Calculated properties

Crystal	Symmetry	Case	Functional	Calculated smallest valence-to-conduction band gap at the same k-point [eV]	experiment
cubic diamond (carbon)	-	-	GW (G₀W₀@PBE)	7.373	smallest direct gap = 7.0 eV (diamond, approximate, optical spectrum threshold)
Y2Ga2AlInN6	P1	-	HSE06@PBE	3.279	-
ordered Hf₀.₂₅Ti₀.₂₅Zr₀.₅O₂	I4̄2m	-	PBEsol+U	3.741	-
Cl6 Cs1 K1 Te1	F4̄3m	(111) biaxial strain, ε = +4.5%	DFT-HSE06	3.633	-